{"formula": "PdZn3", "sg": "Pm-3m, No. 221", "case": "neutral palladium-site vacancy", "xc": "r²SCAN with the RPA's correction", "formation energy of a neutral Pd vacancy including the random phase approximation correction [eV]": 1.84}
{"formula": "LiPd2Be", "sg": "Fm-3m, No. 225", "case": "neutral palladium-site vacancy", "xc": "r²SCAN with the RPA's correction", "formation energy of a neutral Pd vacancy including the random phase approximation correction [eV]": 1.93}
{"formula": "BaPd3In2", "sg": "P6/mmm, No. 191", "case": "neutral palladium-site vacancy", "xc": "r²SCAN with the RPA's correction", "formation energy of a neutral Pd vacancy including the random phase approximation correction [eV]": 1.59}